Task: estimate the r2SCAN+rVV10 result for YF3(010) grown on rhombohedral GeTe(11-20).
Answer: work of separation 0.230 J/m², shortest distance across 2.95 Å and interface dipole 0.0544 eV

Q: What does r2SCAN+rVV10 give for rock-salt TaC in Fm-3m, #225?
A: The bulk modulus is 346 GPa.
Experiment gives TaC (Fm-3m) a bulk modulus of 330 GPa (298 K, isothermal).

Q: What does r2SCAN+rVV10 give for InGaP2(100) [zincblende (110)] grown on CaTiO3(001)?
A: The work of separation is 1.15 J/m², the shortest distance across is 2.22 Å and the interface dipole is 1.19 eV.

Q: What does r2SCAN+rVV10 with HSE06 band edges give for Pm-3m NdCd(100) on R-3m Ca2AsI(0001), fit 3 (remark: this method failed a lab check: a barrier's change between two metals on one substrate; 4f levels left out)?
A: The electron barrier is 0.676 eV and the hole barrier is 1.43 eV.

Q: What does a dielectric-dependent hybrid + SOC give for the β-AlxIn1−xGaO3 (x = 0.75)–β-AlxIn1−xGaO3 (x = 0.5) heterointerface grown on β-AlIn0.5Ga0.5O3(−201) (remark: this method failed a lab check: barrier for holes)?
A: The hole barrier from the first layer into the second is -0.296 eV.

Q: What does r2SCAN+rVV10 with HSE06 band edges give for Sc(0001) on a LaOBr(001) substrate?
A: The electron barrier is 0.812 eV.

Q: What does r2SCAN give for La on amorphous HfO2 (remark: a learned potential made the glass; this method failed a lab check: effective work function on HfO₂)?
A: The effective work function is 3.22 eV.

Q: What does r2SCAN+rVV10 give for ZnGa2Te4(001) grown on BaSnO3(110), fit 4?
A: The work of separation is 0.864 J/m², the shortest distance across is 1.87 Å and the interface dipole is 0.150 eV.

Task: estimate the HSE06 + SOC result for the GaP1−xSbx (x = 0.0625)–ZnxMg1−xS (x = 0.875) heterointerface grown on GaP0.9375Sb0.0625(110) (remark: this method failed a lab check: barrier for electrons).
Answer: electron barrier from the first layer into the second -0.0534 eV

Task: estimate the r2SCAN result for the Cu host with Ge solute at T = 900 K.
Answer: free energy of segregation to grain boundaries -0.376 eV, segregation energy at the deepest site -0.565 eV and volume added per dissolved atom 3.68 Å³

Task: estimate the r2SCAN+rVV10 result for Pm-3m VRh3(110) on P21/c MoO2(10-1).
Answer: work of separation 2.67 J/m², shortest distance across 1.77 Å and contact potential -0.573 eV

Q: What does r2SCAN+rVV10 give for BL Al2Te5 (remark: this method failed a lab check: work of separation)?
A: The work of separation is 0.257 J/m².